Calculated properties

1. Y5Sc3As4P4 [C2/m]: HSE06 ΔE$_{mix}$ vs. R$\bar{3}$m Y$_{5}$Sc$_{3}$As$_{8}$ and R$\bar{3}$m Y$_{5}$Sc$_{3}$P$_{8}$ 7.117 meV atom⁻¹